First-principles data

## monoclinic HfO2, Ti–Sn complex (Ti_Hf–Sn_Hf), charge +1, spin 1/2, about C1 symmetry, nucleus: O with 1 Ti at 2.06 Å, 1 Hf at 2.23 Å and 1 Sn at 2.27 Å, with the most spin
r²SCAN on HSE06 geometries results
quadrupole coupling eQVzz/h of ¹⁷O: -11.0 MHz
net spin on the atom (in its Voronoi cell): 0.707 electrons